| Compound | Case | Method | Magnitude of the imaginary frequency [cm-1] | Total Hirshfeld charge on the first reactant's atoms [e] |
|---|---|---|---|---|
| transition state for the gas-phase protolysis reaction Nb(NH₂)₂Cl₃ + NH₃ → Nb(NH₂)₃Cl₂ + HCl | singlet-state reaction | ωB97X-D3(BJ) | 479 | -0.03 |